First-principles data

Crystal, Space group, expt., Method, Result
HgZn5Te6, Cm, -, MS2, calculated smallest direct gap 1.038 eV
ordered ZnS0.5Te0.5, P3m1, ZnS0.5Te0.5 (alloy): band gap 2.36 eV, HSE06+D3(BJ), calculated band gap 1.4 eV
CaGeS2, R-3m, -, DFT (PBEsol), mass per unit volume 3.485 g/cc; average nearest-neighbor distance 2.745 angstrom; unit-cell edge length a 3.897 angstrom; c-axis lattice parameter 19.22 angstrom; average nearest-neighbor distance at the 6-coordinate Ge site 2.728 angstrom
wurtzite cadmium(II) selenide, -, bulk modulus 53.7 GPa (wurtzite), r2SCAN meta-GGA, bulk modulus B 51 GPa